## zinc blende BiIn, (110)-oriented surface, 4.8 Å slab
DFT-PBE results
avg. NN distance r_NN: 2.931 Å
separation of the film's two opposite outermost atomic planes: 3.114 Å
shortest nearest-neighbor distance: 2.931 Å

## Co2P [Pnma], (001) surface, 13.1 Å film
DFT-PBEsol results
electronic density of states near the Fermi level (within about 0.2 eV): 1.188 states/eV per atom

## ordered CdS0.75Te0.25 [R-3m]
DFT (r2SCAN) results
V/N: 22.1 Å^3/atom

## In4Ga2PNAs4 [C222], S substituting for As (site 2 of 2), 12.5% S
DFT-PBE results
lattice parameter a: 5.798 Å
cell length b: 17.42 Å
length of lattice vector c: 5.827 Å
mean dopant–neighbour distance over the 4 closest atoms: 2.586 Å
change in average atomic volume: 0.070 %

## Pt2SnSSe5 [Cm]
vdW-DF-cx results
remark: doubtful: it includes the strain energy of another functional's geometry
E_f: -0.39 eV atom⁻¹

## NiCo2Fe3 [P4/mmm]
MACE-MPA-0 (machine-learned potential) results
single-crystal elastic constant C44: 132.3 GPa
Poisson's ratio (Voigt–Reuss–Hill average): 0.316
longitudinal sound velocity v_l (polycrystalline): 6.043 km/s
isotropic aggregate V_S: 3.133 km/s
Debye temperature from elastic constants: 459.7 K

## ScInGa2Al4N8 [I4mm]
DFT-PBEsol results
remark: doubtful: it includes the strain energy of another functional's geometry
excess enthalpy over a mechanical mixture of P4mm ScGaAl2N4 and P4mm InGaAl2N4: 9.588 meV atom⁻¹

## Cd2HfZrO6 [R3]
DFT-PBEsol results
V/N: 12.8 Å^3/atom

## Sn2CuAuPd [P3m1], (11-20)-oriented surface, 8.9 Å slab
PET-OMAD-S (machine-learned potential) results
surface energy: 0.79 J/m2

## ScGeSbTe4 [R3m]
r2SCAN+rVV10 results
remark: doubtful: it includes the strain energy of another functional's geometry
E_f: -0.34 eV atom⁻¹

## ordered Sn0.875Ge0.125 [P-43m]
DFT-PBEsol results
theoretical VBM–CBM gap: 0.00 eV

## GaIn2As2Sb [P3m1], neutral indium vacancy defect (v_{In}) (next to 4 As), 24-site supercell, all Δμ = 0 relative to the elemental phases
DFT-PBEsol results
remark: doubtful: it includes the strain energy of another functional's geometry
formation energy E_f: 3.26 eV

## ZrAlN2 [P-3m1], C substituting for N, 12.5% C
DFT-PBEsol results
electronic density of states near the Fermi level (within about 0.4 eV): 0.234 states/eV per atom

## NiAs-type TiAs [P6_3/mmc], (11-20)-oriented surface, 7.2 Å slab
DFT-PBEsol results
surface energy: 1.52 J/m2

## ordered CdS0.25Te0.75 [Pmm2]
DFT (LDA) results
bulk modulus: 50 GPa

## Hf3Ti2N5 [C2/m], (100) surface, 13.6 Å film
DFT-PBE results
work function Φ: 4.07 eV

## C, substitutional arsenic impurity (As_{C}) in a sheet, 1/32 substitution
hybrid DFT (HSE06) results
remark: doubtful
electron affinity (EA): 3.87 eV

## ordered Ga0.8Al0.2P0.6As0.4 [Cm], neutral phosphorus vacancy defect (v_{P}) (next to 2 Al and 2 Ga), 30-site supercell, all Δμ = 0 relative to the elemental phases
PBE+D3(BJ) results
remark: doubtful: it includes the strain energy of another functional's geometry
formation energy E_f: 3.92 eV

## ScLuSi2O7 [C2], neutral silicon vacancy defect (v_{Si}), simulation box of 33 atoms
DFT-PBEsol results
total spin moment per cell: 4 μ_B
largest atomic spin magnetic moment: 0.903 μ_B

## Al8NiCo3Fe4 [Pm-3m]
DFT-PBE results
density ρ: 5.973 g/cc
avg. NN distance r_NN: 2.467 Å
lattice parameter a: 5.724 Å
mean separation ⟨d⟩ between nickel and its 8 closest neighbors: 2.503 Å
mean separation ⟨d⟩ between cobalt and its 8 closest neighbors: 2.471 Å

## PbS, (001) film, about 12 Å thick
r2SCAN+rVV10 results
ionization potential (IP): 4.45 eV

## SnHf2S6 [C2/m], isolated sheet, layer count 2
rev-vdW-DF2 results
cleavage energy: 0.31 J/m2

## rock-salt InAs [Fm-3m], (001) surface, 8.6 Å film
DFT-PBE results
avg. NN distance r_NN: 2.831 Å
separation of the film's two opposite outermost atomic planes: 5.821 Å
shortest nearest-neighbor distance: 2.792 Å

## In3P2As [I4/mmm], zinc substituting for indium (Zn_{In}) (next to 1 As and 5 P), 1/15 substitution
optB88-vdW results
electronic density of states near the Fermi level (within about 0.4 eV): 0.478 states/eV per atom

## ordered GeS0.5Se0.25Te0.25 [Cm], isolated sheet, layer count 2
rev-vdW-DF2 results
avg. NN distance r_NN: 2.515 Å
geometric thickness (center to center of the outermost atoms): 19.22 Å
average spacing between adjacent layers: 10.94 Å

## ordered LiTa0.5Nb0.5O3 [Amm2]
DFT-PBE results
hole effective mass m_h* harmonically averaged over directions: 3.323 m₀
polycrystalline shear modulus in the Voigt-Reuss-Hill approximation: 21.09 GPa
Hill Young's modulus E_H: 57.43 GPa
Poisson's ratio (Voigt–Reuss–Hill average): 0.361
longitudinal sound velocity v_l (polycrystalline): 4.680 km/s

## FeTaN2 [P-6m2], (11-20) surface, 4.4 Å film
DFT-PBE results
avg. NN distance r_NN: 2.007 Å
separation of the film's two opposite outermost atomic planes: 2.797 Å
shortest nearest-neighbor distance: 1.929 Å

## Al5GaAs4Sb2 [P1], neutral arsenic antisite on the aluminum site (As_{Al}) (site 3 of 5), 24-site supercell, all Δμ = 0 relative to the elemental phases
DFT-PBEsol results
formation energy E_f: 2.00 eV

## LiBi [P4/mmm], (110) surface, 7.1 Å film
DFT (r2SCAN) results
remark: doubtful
work function Φ: 4.40 eV

## NbAl5C6 [C2/m]
MACE-MPA-0 (machine-learned potential) results
E_f: 0.26 eV atom⁻¹

## ordered CdS0.5Te0.5 [P3m1]
DFT-PBEsol results
bulk modulus: 48 GPa

## ordered NbSe1.75Te0.25 [P3m1], antimony substituting for niobium (Sb_{Nb}) (site 4 of 4), 1/12 substitution
DFT-PBE results
electronic density of states near the Fermi level (within about 0.4 eV): 0.680 states/eV per atom